DFT results

| formula | case | theory | remark | result |
|---|---|---|---|---|
| Cl substituting for Co at the coincidence interface of Si-terminated CoSi2(111) with Ta-terminated WC-type TaN(0001) | substituting on the most open Co site, one solute atom per 0.86 nm², matched at 7:12 surface cells, rotated by 10.9°, TaN strained by -2.2% and -2.2% | r2SCAN meta-GGA | not checked against measurements; an idealized interface, with no sites tried inside the TaN | segregation energy from a substitutional site in bulk CoSi2 (negative if bound) -0.21 eV |
| W on a Si site at the Si-terminated CoSi2(111)/bilayer graphene coincidence interface | substituting for Si 4.6 Å from the interface plane, one solute atom per 1.10 nm², matched at 3:7 surface cells, rotated by 10.9°, graphene strained by 0.1% and 0.1% | r2SCAN+rVV10 | not checked against measurements; an idealized interface, with no sites tried inside the graphene | segregation energy from a substitutional site in bulk CoSi2 (negative if bound) -0.25 eV |
| phosphorus substituted for silicon at the coincidence interface joining the silicon-terminated (111) faces of CoSi2 and 3C-SiC | most open Si site substituted (one solute per 1.10 nm²), 9:13 commensurate cells, misorientation 13.9°, SiC strains 1.5% and 1.5% | r2SCAN meta-GGA | not checked against measurements; an idealized interface, with no sites tried inside the SiC | segregation energy from a substitutional site in bulk CoSi2 (negative if bound) -0.69 eV |
| Mn_Co substitutional defect at the Σ5 (310)[001] symmetric tilt GB in CoSi2 (fluorite) | areal solute density 1/0.89 nm⁻² | RPBE | not checked against measurements | segregation energy from a substitutional site in bulk CoSi2 (negative if bound) (most stable site) -1.06 eV |